First-principles data

Crystal & Space group & Functional & Modulus of rigidity [GPa] & Elastic modulus [GPa] \\
\hline
Hg₅O₂F₅ & C2/m, No. 12 & r2SCAN+rVV10 & 14 & 41 \\
intermetallic Lu₂NiSn₂ & C2/m, No. 12 & r2SCAN+rVV10 & 41 & 107 \\
Hg₂ZnTe₂S & Cmc2₁, No. 36 & r2SCAN+rVV10 & 17 & 47 \\
KSn4Te5 & C2/m & r2SCAN+rVV10 & 16 & 42 \\
HfTe3 & P21/m & r2SCAN+D4 & 18 & 44 \\
intermetallic BaIrGa₃ & Imma, No. 74 & r2SCAN meta-GGA & 41 & 106 \\
magnesium vanadium oxide (Mg₄VO₅) & R3̄m, No. 166 & r2SCAN+U & 129 & 309 \\
Sr₂GaGeP & P2₁/m, No. 11 & r2SCAN+rVV10 & 24 & 59 \\
CaSc₄Ge₃O₁₃ & P6₃, No. 173 & r2SCAN meta-GGA & 51 & 132 \\
HfPdCu & I4mm & r2SCAN meta-GGA & 63 & 168 \\
magnesium cobalt boride (Mg₂Co₅B₄) & Fmmm, No. 69 & r2SCAN meta-GGA & 102 & 258 \\
strontium iron oxide (Sr₂FeO₃) & Immm, No. 71 & r2SCAN meta-GGA & 58 & 147 \\
intermetallic Y₃Ru₂Cu & P4/mmm, No. 123 & r2SCAN meta-GGA & 42 & 110 \\
strontium vanadium oxide (SrV₂O₅) & Pmmn, No. 59 & r2SCAN meta-GGA & 46 & 113 \\
hafnium zirconium nitride (Hf₂ZrN₄) & Pnma, No. 62 & r2SCAN+rVV10 & 129 & 323 \\
NiCrO₄·H₂O & C2/c, No. 15 & r2SCAN+U & 26 & 65 \\
Ga2Sn2S5 & Pna21 & r2SCAN meta-GGA & 17 & 42 \\
NiAs-type NiBi & - & GGA-PBEsol & 43 & 114 \\
barium bismuth oxide (Ba₃BiO) & Pm3̄m, No. 221 & r2SCAN meta-GGA & 23 & 58 \\
Sc3Se3S & I4132 & r2SCAN meta-GGA & 44 & 107 \\
sodium gold oxide (NaAu₃O₄) & Pm3̄n, No. 223 & r2SCAN meta-GGA & 27 & 78 \\
Ba₉Nb₂O(CN₂)N₈ & P1̄, No. 2 & r2SCAN+rVV10 & 27 & 70 \\
BiSbTe₃ & R3m, No. 160 & r2SCAN+rVV10 & 19 & 47 \\
Fe₃Si₂O₈ & P2₁/c, No. 14 & r2SCAN meta-GGA & 67 & 172 \\